PET-OMAD-S+D3(BJ) (machine-learned potential) predicts that AlIn2P2As (I-4m2, tetragonal) (+0.8% (001) biaxial strain) has a lowest Γ-point phonon frequency excluding acoustic modes (imaginary reported as negative) of 48.96 cm-1, a κ_l,avg (300 K) of 16.51 W m⁻¹ K⁻¹, a lattice thermal conductivity κ_⊥ (normal to c) at 300 K of 19.23 W m⁻¹ K⁻¹ and an average lattice thermal conductivity of the isotopically pure crystal at 300 K of 16.53 W m⁻¹ K⁻¹.
DFT (PBEsol) gives Ga2Al3P3As2 (R3m) a lowest Γ-point phonon frequency excluding acoustic modes (imaginary reported as negative) of 49.23 cm-1.
HSE06 hybrid DFT gives Ti2Ta2GeSi (P4mm, tetragonal) a lowest Γ-point phonon frequency excluding acoustic modes (imaginary reported as negative) of 56.90 cm-1.
PBEsol+D3(BJ) predicts that BCl3 (P6_3/m, hexagonal) (P = 2 GPa) has a lowest Γ-point phonon frequency excluding acoustic modes (imaginary reported as negative) of 63.04 cm-1.
DFT (PBEsol) gives PtMgBaGe2 (I-4m2, tetragonal) a lowest Γ-point phonon frequency excluding acoustic modes (imaginary reported as negative) of 61.76 cm-1, a basal-plane ρ_e-ph at 300 K of 29.22 micro-ohm cm, a ρ_c (phonon-limited, 300 K) of 33.25 micro-ohm cm, a total EPC strength λ of 0.416 and a 300 K electron mean free path of 6.518 nm.
r2SCAN meta-GGA gives Ga2Zr (Cmcm, orthorhombic) a lowest Γ-point phonon frequency excluding acoustic modes (imaginary reported as negative) of 71.80 cm-1.
MACE-MPA-0 (machine-learned potential) gives TiSiO4 (P6_3mc, hexagonal) a lowest Γ-point phonon frequency excluding acoustic modes (imaginary reported as negative) of -65.36 cm-1.
r2SCAN+D3(BJ) gives TaTiCSe2 (P3m1, trigonal) a lowest Γ-point phonon frequency excluding acoustic modes (imaginary reported as negative) of 99.85 cm-1.
r2SCAN meta-GGA gives Al4BP5 (R3m, rhombohedral) (lattice fixed to that of Al4BAs5) a lowest Γ-point phonon frequency excluding acoustic modes (imaginary reported as negative) of 81.97 cm-1.
r2SCAN+D3(BJ) gives Hf3S3Se2Te (P3m1) a lowest Γ-point phonon frequency excluding acoustic modes (imaginary reported as negative) of 17.63 cm-1.
HSE06 hybrid DFT gives Sn2PtSrSi (I4mm, tetragonal) a lowest Γ-point phonon frequency excluding acoustic modes (imaginary reported as negative) of 86.45 cm-1.
DFT (PBEsol) gives Al2Ru5Nb2Ti (P4/mmm, tetragonal) a lowest Γ-point phonon frequency excluding acoustic modes (imaginary reported as negative) of 67.47 cm-1, a basal-plane ρ_e-ph at 300 K of 12.66 micro-ohm cm, a ρ_c (phonon-limited, 300 K) of 29.39 micro-ohm cm, a total EPC strength λ of 0.325 and a 300 K electron mean free path of 14.73 nm.